Within transition-state theory on r2SCAN+rVV10, the reaction BuPO3H2 → C4H10O3P* + H* (by C-H scission; BuPO3H2 = butylphosphonic acid) on bare (0001) face of ruthenium (1.01 nm² surface unit cell, gas-phase pressure of 10 Pa) (remark: this method missed its lab check on sticking probabilities; crowded by its periodic images; with estimated vibrations) is found to have a log10 of the forward prefactor in s⁻¹ at 250 °C, with the adsorbed state as the initial state of 12.6 and a log10(k/s⁻¹) from the adsorbed state at 250 °C of 8.2. Within transition-state theory on r2SCAN+rVV10, the reaction O-H* + Ru(EtCp)2 → O-Ru(EtCp)* + EtCpH (Ru(EtCp)2 = bis(ethylcyclopentadienyl)ruthenium) at a full inhibitor layer of butyltrihydroxysilane (bound by Si(nBu)(OH)3 → SiC4H11O3* + H*; 2.8 per nm²) on methylated a-SiO2 representing SiOCH, with surface densities of 2.8 nm⁻² for Si-CH3 and 1.4 nm⁻² for OH (1.45 nm² surface unit cell, gas-phase pressure of 10 Pa) (remark: not checked against measurements; a higher saddle may lie on the way; a lower path may exist; one patch of a glass that a learned potential made; the slab may have a lower form; with estimated vibrations) is found to have a log10 of the forward prefactor in s⁻¹ at 250 °C, with the adsorbed state as the initial state of 13.2 and a log10(k/s⁻¹) from the adsorbed state at 250 °C of -23.0.